Computed values

amorphous InGaZnO4 with a low mass density of 4.75 g cm⁻³, O atom (bonded to 2 Ga and 1 Zn at 1.80 to 1.95 Å), defect-free, quenched sample 3 | DFT-r2SCAN (remark: such values missed their lab check; a learned potential made the glass) | C_Q(¹⁷O): 5.75 MHz | EFG tensor asymmetry: 0.14